Calculated properties

Within HSE06, Ba₂MoO₃F₄ in Cc is found to have a calculated band gap of 4.70 eV.

Within HSE06, Ba₂₄HfSn₇O₄₀ in I4̄m2 is found to have a net moment of 0.00 μB/atom.